First-principles data

Br6Li2Re (#12) by r2SCAN+rVV10 -> shear modulus μ 10 GPa, tensile modulus 26 GPa
BeCo2 (#139) by r2SCAN meta-GGA -> shear modulus μ 94 GPa, tensile modulus 243 GPa
Y2SbSe (R-3m) by r2SCAN meta-GGA -> shear modulus μ 44 GPa, tensile modulus 109 GPa
I4Li2Zn (#62) by r2SCAN+rVV10 -> shear modulus μ 10 GPa, tensile modulus 26 GPa